Calculated properties

compound; space group; method; result
Sr₂Cu₃Al₆; P-62m, hexagonal; r2SCAN; "interband ε2 at 0.5 eV 53; interband ε2 at 0.75 eV 76; interband ε2 at 1 eV 67; interband ε2 at 1.25 eV 36; interband ε2 at 1.5 eV 21; interband ε2 at 2 eV 17"
D019 WIr₃; -; r2SCAN; "interband ε2 at 3 eV 36; interband ε2 at 5 eV 14"
MnCoAl₂; P4/mmm, tetragonal; r2SCAN; "interband ε2 at 0.5 eV 28; interband ε2 at 0.75 eV 23; interband ε2 at 1 eV 25; interband ε2 at 1.25 eV 22; interband ε2 at 1.5 eV 18; interband ε2 at 2 eV 14"
Y8Ge3Te4S; R-3m; r2SCAN+rVV10; "interband ε2 at 0.5 eV 4.4; interband ε2 at 0.75 eV 1.2; interband ε2 at 1 eV 1.8; interband ε2 at 1.25 eV 5.4; interband ε2 at 1.5 eV 8.5; interband ε2 at 2 eV 10"
AgZn₆Al₅; C2/m, monoclinic; r2SCAN; "interband ε2 at 3 eV 12; interband ε2 at 5 eV 1.9"
CuAuZn₄; C2/m, monoclinic; r2SCAN; "interband ε2 at 3 eV 9.4; interband ε2 at 5 eV 3.9"
ScZr₂TiCo₂; Ibam, orthorhombic; r2SCAN; "interband ε2 at 3 eV 23; interband ε2 at 5 eV 9.3"
BaCaZn10; Pmmm; r2SCAN; "interband ε2 at 3 eV 12; interband ε2 at 5 eV 4.2"
PdZr₂Te₄; C2/m, monoclinic; r2SCAN+rVV10; "interband ε2 at 0.5 eV 39; interband ε2 at 0.75 eV 34; interband ε2 at 1 eV 30; interband ε2 at 1.25 eV 18; interband ε2 at 1.5 eV 12; interband ε2 at 2 eV 13"
CaNiIn; Pnma, orthorhombic; r2SCAN; "interband ε2 at 3 eV 9.1; interband ε2 at 5 eV 3.8"
BaCuAgAs₂; I-4m2, tetragonal; r2SCAN; "interband ε2 at 3 eV 8.1; interband ε2 at 5 eV 7.3"
BaCu2GaAl2; Cmcm; r2SCAN; "interband ε2 at 0.5 eV 34; interband ε2 at 0.75 eV 20; interband ε2 at 1 eV 24; interband ε2 at 1.25 eV 35; interband ε2 at 1.5 eV 36; interband ε2 at 2 eV 28"
BaAg₆Sb₂; P4/mmm, tetragonal; r2SCAN; "interband ε2 at 3 eV 13; interband ε2 at 5 eV 4.9"
Pt2Cu3Au3; Immm; r2SCAN; "interband ε2 at 3 eV 8.9; interband ε2 at 5 eV 5.4"
BaSr2CaPt; P4/mmm; r2SCAN; "interband ε2 at 0.5 eV 31; interband ε2 at 0.75 eV 30; interband ε2 at 1 eV 26; interband ε2 at 1.25 eV 17; interband ε2 at 1.5 eV 13; interband ε2 at 2 eV 9.6"
Ti₃PtAl₂C; Fd-3m, cubic; r2SCAN; "interband ε2 at 3 eV 13; interband ε2 at 5 eV 10"
Y₄Pd₃Si; Pmm2, orthorhombic; r2SCAN; "interband ε2 at 0.5 eV 45; interband ε2 at 0.75 eV 37; interband ε2 at 1 eV 38; interband ε2 at 1.25 eV 27; interband ε2 at 1.5 eV 21; interband ε2 at 2 eV 15"
Cu3Ni4ZrO12; Im-3; r2SCAN+U; "interband ε2 at 0.5 eV 33; interband ε2 at 0.75 eV 17; interband ε2 at 1 eV 11; interband ε2 at 1.25 eV 8.7; interband ε2 at 1.5 eV 7.5; interband ε2 at 2 eV 4.0"
Nb₅Si₂Sb; I4/mcm, tetragonal; r2SCAN; "interband ε2 at 0.5 eV 94; interband ε2 at 0.75 eV 51; interband ε2 at 1 eV 30; interband ε2 at 1.25 eV 26; interband ε2 at 1.5 eV 21; interband ε2 at 2 eV 18"
SrAg₃Ge₂; C2/m, monoclinic; r2SCAN; "interband ε2 at 0.5 eV 72; interband ε2 at 0.75 eV 31; interband ε2 at 1 eV 20; interband ε2 at 1.25 eV 16; interband ε2 at 1.5 eV 14; interband ε2 at 2 eV 11"
Sc₂RuZn; Fm-3m, cubic; r2SCAN; "interband ε2 at 0.5 eV 47; interband ε2 at 0.75 eV 48; interband ε2 at 1 eV 23; interband ε2 at 1.25 eV 18; interband ε2 at 1.5 eV 15; interband ε2 at 2 eV 14"
SrAu₄Si; Cmcm, orthorhombic; r2SCAN; "interband ε2 at 3 eV 7.0; interband ε2 at 5 eV 4.6"
Zr₂NbSn; P4/mmm, tetragonal; r2SCAN; "interband ε2 at 3 eV 16; interband ε2 at 5 eV 9.9"
ScRhAl₅; P4/mmm, tetragonal; r2SCAN; "interband ε2 at 3 eV 15; interband ε2 at 5 eV 9.0"